First-principles data

[r2SCAN + Boltzmann transport with electron-phonon scattering] L12 LaTl3 (space group Pm-3m) (remark: this method missed its lab check on Hall coefficients for a constant mean free path): low-field ordinary Hall constant at 295 K (positive if hole-like) = -3.10 ×10⁻¹⁰ m³/C, lattice-scattering-limited Hall mobility at 295 K = 14 cm²/Vs
[r2SCAN + Boltzmann transport with a constant mean free path] CaPd2Si2 (space group I4/mmm), r2SCAN structure (remark: this method missed its lab check; a component's sign depends on the scattering that is assumed; the bands' parts of the mean Hall coefficient nearly cancel, so unequal scattering could change even its sign): ordinary low-field Hall coefficient R_H for B ∥ a at 295 K (negative for electrons) = 0.431 ×10⁻¹⁰ m³/C, ordinary weak-field Hall coefficient at 295 K with the field along the c axis (negative for electron-like carriers) = 0.560 ×10⁻¹⁰ m³/C, orientationally averaged weak-field ordinary Hall coefficient at 295 K = 0.474 ×10⁻¹⁰ m³/C
[r2SCAN + Boltzmann transport with a constant relaxation time] LaSn2 (space group Cmmm), at the r2SCAN equilibrium geometry, lattice constants ordered a < c < b (remark: this method missed its lab check on Hall coefficients for a constant mean free path): ordinary low-field Hall coefficient R_H for B ∥ a at 295 K (negative for electrons) = 6.87 ×10⁻¹⁰ m³/C, ordinary R_H at 295 K (H ∥ b, low-field limit, negative if electron-like) = -4.43 ×10⁻¹⁰ m³/C, ordinary weak-field Hall coefficient at 295 K with the field along the c axis (negative for electron-like carriers) = 2.49 ×10⁻¹⁰ m³/C, orientationally averaged weak-field ordinary Hall coefficient at 295 K = 1.64 ×10⁻¹⁰ m³/C
[PBEsol + Boltzmann transport with a constant relaxation time] CaPtGa (space group Pnma), r2SCAN-optimized geometry with lattice parameters b < a < c (remark: the same calculation in r2SCAN missed its lab check on Hall coefficients for a constant mean free path; the mean Hall coefficient's sign depends on the scattering that is assumed; so anisotropic that a polycrystal's value can lie far from the mean): ordinary low-field Hall coefficient R_H for B ∥ a at 295 K (negative for electrons) = 2.08 ×10⁻¹⁰ m³/C, ordinary R_H at 295 K (H ∥ b, low-field limit, negative if electron-like) = -0.679 ×10⁻¹⁰ m³/C, ordinary weak-field Hall coefficient at 295 K with the field along the c axis (negative for electron-like carriers) = 0.970 ×10⁻¹⁰ m³/C, orientationally averaged weak-field ordinary Hall coefficient at 295 K = 0.791 ×10⁻¹⁰ m³/C
[r2SCAN + Boltzmann transport with a constant mean free path] CaPt2 (space group P63/mmc), r²SCAN geometry (remark: this method missed its lab check; a component's sign depends on the scattering that is assumed): ordinary low-field Hall coefficient R_H for B ∥ a at 295 K (negative for electrons) = -5.46 ×10⁻¹⁰ m³/C, ordinary weak-field Hall coefficient at 295 K with the field along the c axis (negative for electron-like carriers) = -2.28 ×10⁻¹⁰ m³/C, orientationally averaged weak-field ordinary Hall coefficient at 295 K = -4.40 ×10⁻¹⁰ m³/C
[LAK + Boltzmann transport with a constant relaxation time] BaRhGe3 (space group I4mm), r²SCAN geometry (remark: the same calculation in r2SCAN missed its lab check on Hall coefficients for a constant mean free path; a component's sign depends on the scattering that is assumed): ordinary low-field Hall coefficient R_H for B ∥ a at 295 K (negative for electrons) = 2.25 ×10⁻¹⁰ m³/C, ordinary weak-field Hall coefficient at 295 K with the field along the c axis (negative for electron-like carriers) = 2.88 ×10⁻¹⁰ m³/C, orientationally averaged weak-field ordinary Hall coefficient at 295 K = 2.46 ×10⁻¹⁰ m³/C
[PBEsol + Boltzmann transport with a constant relaxation time] LiCa2Si3 (space group Pnnm), structure optimized with r2SCAN, axes chosen so that b > a > c (remark: the same calculation in r2SCAN missed its lab check on Hall coefficients for a constant mean free path; so anisotropic that a polycrystal's value can lie far from the mean; numerically unsure, as it hardly conducts in one direction): ordinary low-field Hall coefficient R_H for B ∥ a at 295 K (negative for electrons) = 6.21 ×10⁻¹⁰ m³/C, ordinary R_H at 295 K (H ∥ b, low-field limit, negative if electron-like) = 12.4 ×10⁻¹⁰ m³/C, ordinary weak-field Hall coefficient at 295 K with the field along the c axis (negative for electron-like carriers) = 11.2 ×10⁻¹⁰ m³/C, orientationally averaged weak-field ordinary Hall coefficient at 295 K = 9.92 ×10⁻¹⁰ m³/C
[PBEsol + Boltzmann transport with a constant mean free path] NbNiTe5 (space group Cmcm), r2SCAN structure, axes a < b < c (remark: the same calculation in r2SCAN missed its lab check; without dispersion, so weakly bound layers or chains may lie too far apart; a component's sign depends on the scattering that is assumed; so anisotropic that a polycrystal's value can lie far from the mean): ordinary low-field Hall coefficient R_H for B ∥ a at 295 K (negative for electrons) = -34.4 ×10⁻¹⁰ m³/C, ordinary R_H at 295 K (H ∥ b, low-field limit, negative if electron-like) = 3.64 ×10⁻¹⁰ m³/C, ordinary weak-field Hall coefficient at 295 K with the field along the c axis (negative for electron-like carriers) = 6.75 ×10⁻¹⁰ m³/C, orientationally averaged weak-field ordinary Hall coefficient at 295 K = -7.99 ×10⁻¹⁰ m³/C
[LAK + Boltzmann transport with a constant relaxation time] Hf5GaSn3 (space group P63/mcm), r²SCAN geometry (remark: the same calculation in r2SCAN missed its lab check on Hall coefficients for a constant mean free path; so anisotropic that a polycrystal's value can lie far from the mean): ordinary low-field Hall coefficient R_H for B ∥ a at 295 K (negative for electrons) = 0.010 ×10⁻¹⁰ m³/C, ordinary weak-field Hall coefficient at 295 K with the field along the c axis (negative for electron-like carriers) = -2.95 ×10⁻¹⁰ m³/C, orientationally averaged weak-field ordinary Hall coefficient at 295 K = -0.975 ×10⁻¹⁰ m³/C
[r2SCAN with spin–orbit coupling + Boltzmann transport with a constant mean free path] LaI (space group P63/mmc), r²SCAN geometry (remark: the same calculation in r2SCAN missed its lab check; the structure isn't fully relaxed; without dispersion, so weakly bound layers or chains may lie too far apart; so anisotropic that a polycrystal's value can lie far from the mean): ordinary low-field Hall coefficient R_H for B ∥ a at 295 K (negative for electrons) = -9.07 ×10⁻¹⁰ m³/C, ordinary weak-field Hall coefficient at 295 K with the field along the c axis (negative for electron-like carriers) = -8.91 ×10⁻¹⁰ m³/C, orientationally averaged weak-field ordinary Hall coefficient at 295 K = -9.02 ×10⁻¹⁰ m³/C
[HSE06 + Boltzmann transport with a constant relaxation time] LaCu2Sn2 (space group P4/nmm), r²SCAN geometry (remark: the same calculation in r2SCAN missed its lab check on Hall coefficients for a constant mean free path): ordinary low-field Hall coefficient R_H for B ∥ a at 295 K (negative for electrons) = 2.73 ×10⁻¹⁰ m³/C, ordinary weak-field Hall coefficient at 295 K with the field along the c axis (negative for electron-like carriers) = 1.79 ×10⁻¹⁰ m³/C, orientationally averaged weak-field ordinary Hall coefficient at 295 K = 2.42 ×10⁻¹⁰ m³/C
[r2SCAN + Boltzmann transport with a constant relaxation time] Sr3Au2 (space group R-3), r²SCAN geometry (remark: this method missed its lab check on Hall coefficients for a constant mean free path; the mean Hall coefficient's sign depends on the scattering that is assumed): ordinary low-field Hall coefficient R_H for B ∥ a at 295 K (negative for electrons) = -2.50 ×10⁻¹⁰ m³/C, ordinary weak-field Hall coefficient at 295 K with the field along the c axis (negative for electron-like carriers) = 2.04 ×10⁻¹⁰ m³/C, orientationally averaged weak-field ordinary Hall coefficient at 295 K = -0.983 ×10⁻¹⁰ m³/C